First-principles data

Formula & Symmetry & Case & Functional & Remark & ΔE$_b$ for e⁻ capture (Marcus), initial charge state -1 [eV] \\
\hline
α-Al$_2$O$_3$ & R$\bar{3}$c, No. 167 & oxygen monovacancy neighboring germanium on the aluminum site, μ$_{tot}$(q = -1) = 0 μB, μ$_{tot}$(q = -2) = 1 μB & DD-r²SCAN & a lower electronic state was found; one vibration describes it poorly; such barriers missed their lab check, and real ones can be far lower & 0.09 \\